* Pca2_1 ZrO<sub>2</sub> (100) slab in vacuum (6 cation layers), polarization axis c, 1×2 in-plane supercell, no surface passivation, 2 Zr replaced by Sc plus 1 O vacancy per 51 Å², substitution one cation layer below the outermost: one-shot HSE06 on r²SCAN+rVV10 orbitals and geometries (remark: the same calculation in r2SCAN+rVV10 missed its lab check; includes a move of the O vacancy to the surface; includes a rearrangement of a face with the dopants in the middle) segregation energy from the film center, negative if favorable -0.159 eV per Sc
* freestanding (110)-oriented rutile TiO<sub>2</sub> (P42/mnm) film 6 cation layers thick, bare 2×1 supercell of 38 Å² with 2 Sc substituting for Ti and 1 O vacancy, dopants in cation layer 2 from the surface: LDA on r²SCAN+rVV10 geometries (remark: the same calculation in r2SCAN+rVV10 missed its lab check) segregation energy from the film center, negative if favorable -0.268 eV per Sc
* M-phase (P21/c) Hf<sub>0.5</sub>Zr<sub>0.5</sub>O<sub>2</sub> (001) film with 6 layers of metal ions and vacuum on both sides, layer-ordered Hf/Zr, (2×1) surface cell, no adsorbates, 2 Sc on Hf sites with 1 O vacancy per 53 Å² cell, dopants in the first cation layer on the face with the lower pre-doping vacuum level: PBEsol on r²SCAN+rVV10 geometries (remark: the same calculation in r2SCAN+rVV10 missed its lab check) segregation energy from the film center, negative if favorable -0.821 eV per Sc